{"formula": "hafnium zirconium sulfide (HfZr3S8)", "sg": "R-3m", "xc": "r²SCAN+rVV10 and r²SCAN", "polaron mass for electrons [m0]": 0.79}
{"formula": "Zr-Zn-Al compound Zr3Zn3Al", "sg": "Imm2", "xc": "r2SCAN meta-GGA", "η_Q(Al)": 0.19}
{"formula": "copper nickel oxide (Cu2NiO2)", "sg": "C2/c", "xc": "r²SCAN shifted to the HSE06 gap", "α at 589 nm (direct transitions only) [per μm]": 6.1}
{"formula": "Fmmm Rb2P3(111) on R3m GeTe(11-20)", "xc": "r²SCAN+rVV10 with HSE06 band edges", "remark": "this method missed its lab check", "valence band offset of the film with respect to the substrate [eV]": -0.16}